First-principles data

| Crystal | Space group | Case | Method | Remark | Result |
|---|---|---|---|---|---|
| cubic Sr3BiBr3 | Pm-3m | - | r2SCAN+SOC | - | E_f -2.03 eV per atom |
| hexagonal AgCuGa | P-6m2 | - | RPA@r2SCAN | - | E_f -0.02 eV per atom |
| rhombohedral Cd2Hg2ZnS5 | R3m | under biaxial strain of +1.5% in the (0001) plane | r2SCAN+D4 | - | cell volume per atom 24.6 Å³ per atom |
| orthorhombic Sr2Ag2AsPO8 | Amm2 | - | r2SCAN+D3(BJ) | - | mean clamped-ion dielectric constant 3.308; directionally averaged long-wavelength refractive index 1.819 |
| tetragonal WPtCd | P4/nmm | under biaxial strain of +3% in the (001) plane | PBEsol | - | cell volume per atom 17.0 Å³ per atom |
| tetragonal Ti2IrAg | P4/mmm | - | MACE-MPA-0 (machine-learned potential) | - | elastic stiffness constant C11 267.3 GPa; elastic stiffness constant C12 106.9 GPa; elastic stiffness constant C13 135.0 GPa; elastic stiffness constant C33 173.8 GPa; elastic stiffness constant C44 51.05 GPa |
| ZrTaO4F | P2221 | - | r2SCAN | doubtful: two programs disagree under PBEsol | hole effective mass (harmonic mean over directions) 1.939 m0 |
| tetragonal TiV2Mn3 | P4/mmm | constrained to the TiNb2Mn3 lattice | PET-OMat-S (machine-learned potential) | without LO-TO splitting | ω_max(Γ) 286 cm^-1 |